Formula & Symmetry & System & Functional & Magnetic moment per atom [μ_B/atom] \\
\hline
CuFe (1 1 0) surface & P4/mmm & 3.5 Å thick film & LDA (VWN) & 1.42 \\
anti-ThCr2Si2-type BiGd2O2 & - & - & DFT-PBEsol & 2.78 \\